Computed values

When the ruthenium niobium chromium nitride RuNb2Cr2N5 (Imm2) is calculated with MACE-MPA-0 (machine-learned potential), the lowest optical phonon frequency at Γ (imaginary shown as negative) is -69.53 cm^-1.

When the manganese iron silicide Mn2FeSi (P4/mmm) is calculated with MACE-MPA-0 (machine-learned potential), the lowest optical phonon frequency at Γ (imaginary shown as negative) is 86.08 cm^-1.

We ran r²SCAN on Ca3Ga (P4/mmm) and found that its lowest optical phonon frequency at Γ (imaginary shown as negative) is 84.87 cm^-1.

When ordered Cd0.6Hg0.4Se0.8Te0.2 (R3m) is calculated with Stillinger-Weber (force field), the lowest optical phonon frequency at Γ (imaginary shown as negative) is 30.74 cm^-1.

When the ruthenium iridium oxide RuIrO4 (Pmn21) is calculated with DFT-LDA, the lowest optical phonon frequency at Γ (imaginary shown as negative) is 135.2 cm^-1.

We ran MACE-MPA-0 (machine-learned potential) on the cesium iridium sulfide CsIrS2 (R3m) and found that its lowest optical phonon frequency at Γ (imaginary shown as negative) is 57.28 cm^-1.

When the silver antimonide Ag3Sb2 (Ibam) is calculated with MACE-MPA-0 (machine-learned potential), the lowest optical phonon frequency at Γ (imaginary shown as negative) is 24.58 cm^-1.

When NpF3 (neptunium trifluoride) (P63/m) is calculated with SevenNet-0+D3(BJ) (machine-learned potential), the lowest optical phonon frequency at Γ (imaginary shown as negative) is 61.16 cm^-1.